Simulation summary

Tl2NpSnS4 in P2/m by r2SCAN+rVV10 => average volume of thallium atoms by Bader partitioning 30.2 Å3, average volume of neptunium atoms by Bader partitioning 19.6 Å3, average volume of tin atoms by Bader partitioning 21.8 Å3, average volume of sulfur atoms by Bader partitioning 27.7 Å3
Ca3Zn2Ga in P4/mmm, no. 123 by DFT (r2SCAN) => average volume of calcium atoms by Bader partitioning 15.2 Å3, average volume of zinc atoms by Bader partitioning 32.9 Å3, average volume of gallium atoms by Bader partitioning 34.6 Å3
AgCu4F7 in Imm2 by r2SCAN+U => average volume of silver atoms by Bader partitioning 20.4 Å3, average volume of copper atoms by Bader partitioning 10.3 Å3, average volume of fluorine atoms by Bader partitioning 12.4 Å3
KNaTiS3 in Cmcm by r2SCAN+rVV10 => average volume of potassium atoms by Bader partitioning 24.5 Å3, average volume of sodium atoms by Bader partitioning 9.1 Å3, average volume of titanium atoms by Bader partitioning 9.5 Å3, average volume of sulfur atoms by Bader partitioning 36.3 Å3
Ta6NiGa2 in P-62m, no. 189 by DFT (r2SCAN) => average volume of tantalum atoms by Bader partitioning 16.5 Å3, average volume of nickel atoms by Bader partitioning 15.0 Å3, average volume of gallium atoms by Bader partitioning 17.3 Å3
BiInAl2S6 in C2/c, no. 15 by DFT (r2SCAN) => average volume of bismuth atoms by Bader partitioning 21.6 Å3, average volume of indium atoms by Bader partitioning 15.6 Å3, average volume of aluminum atoms by Bader partitioning 5.4 Å3, average volume of sulfur atoms by Bader partitioning 30.5 Å3
RbPbRhCl6 in P312, no. 149 by r2SCAN+rVV10 => average volume of rubidium atoms by Bader partitioning 28.6 Å3, average volume of lead atoms by Bader partitioning 25.1 Å3, average volume of rhodium atoms by Bader partitioning 13.3 Å3, average volume of chlorine atoms by Bader partitioning 32.4 Å3
YBe13 in Fm-3c, no. 226 by DFT (r2SCAN) => average volume of yttrium atoms by Bader partitioning 14.6 Å3, average volume of beryllium atoms by Bader partitioning 9.1 Å3
AlSiO3(OH) phase Egg by DFT (r2SCAN) => average volume of aluminum atoms by Bader partitioning 3.2 Å3, average volume of hydrogen atoms by Bader partitioning 1.2 Å3, average volume of silicon atoms by Bader partitioning 2.6 Å3, average volume of oxygen atoms by Bader partitioning 11.7 Å3
Pd8Pt2Al in C2/m, no. 12 by DFT (r2SCAN) => average volume of palladium atoms by Bader partitioning 15.4 Å3, average volume of platinum atoms by Bader partitioning 16.6 Å3, average volume of aluminum atoms by Bader partitioning 6.6 Å3
CoPd in R-3m, no. 166 by DFT (r2SCAN) => average volume of cobalt atoms by Bader partitioning 11.4 Å3, average volume of palladium atoms by Bader partitioning 14.8 Å3
CsLu3Cu2Te6 in C2/m, no. 12 by r2SCAN+rVV10 => average volume of cesium atoms by Bader partitioning 40.9 Å3, average volume of lutetium atoms by Bader partitioning 15.4 Å3, average volume of copper atoms by Bader partitioning 15.3 Å3, average volume of tellurium atoms by Bader partitioning 42.0 Å3
ordered Cs0.5Rb0.5GaH4 in R-3m, no. 166 by DFT (r2SCAN) => average volume of cesium atoms by Bader partitioning 39.2 Å3, average volume of rubidium atoms by Bader partitioning 30.4 Å3, average volume of gallium atoms by Bader partitioning 18.1 Å3, average volume of hydrogen atoms by Bader partitioning 13.8 Å3
Sr3Ni2Cu2Sb4 in P-3m1 by r2SCAN+rVV10 => average volume of strontium atoms by Bader partitioning 19.7 Å3, average volume of nickel atoms by Bader partitioning 18.2 Å3, average volume of copper atoms by Bader partitioning 19.8 Å3, average volume of antimony atoms by Bader partitioning 33.8 Å3
La6C2NF3 in C2/m, no. 12 by DFT (r2SCAN) => average volume of lanthanum atoms by Bader partitioning 22.8 Å3, average volume of carbon atoms by Bader partitioning 18.3 Å3, average volume of nitrogen atoms by Bader partitioning 15.6 Å3, average volume of fluorine atoms by Bader partitioning 13.6 Å3
YIrF6 in R-3, no. 148 by DFT (r2SCAN) => average volume of yttrium atoms by Bader partitioning 12.6 Å3, average volume of iridium atoms by Bader partitioning 14.0 Å3, average volume of fluorine atoms by Bader partitioning 15.4 Å3